Calculated properties

AlGa2Pt2NiZr3 [No. 38] by r2SCAN => C44 82.2 GPa, C55 97.2 GPa, C66 95.1 GPa
Rh3Zn8 intermetallic [No. 12] by r2SCAN => C44 101 GPa, C55 42.4 GPa, C66 75.0 GPa, C15 -8.8 GPa, C25 -11.7 GPa, C35 11.3 GPa
ZrTi2CuN [P4/mmm] by r2SCAN => C11 323 GPa, C12 118 GPa, C13 68.9 GPa, C33 352 GPa, C44 71.1 GPa, C66 61.5 GPa
NdZnTl intermetallic [No. 194] by r2SCAN => C11 143 GPa, C12 41.1 GPa, C13 39.5 GPa, C33 82.9 GPa, C44 53.0 GPa